First-principles data

| crystal | case | method | remark | E(+2/+1) − E_V, with E_V of amorphous InGaZn4O7 [eV] |
|---|---|---|---|---|
| complex of one oxygen vacancy and 2 fluorine atoms near the a-Al2O3/a-InGaZn4O7 interface | within non-crystalline Al2O3, 0.2 Å from interface no. 1 | HSE | one site in one model; a metastable level; the glass itself may hold the carrier; involves a charge at which the stack's own anions bond to each other; this method missed its lab check | 0.70 |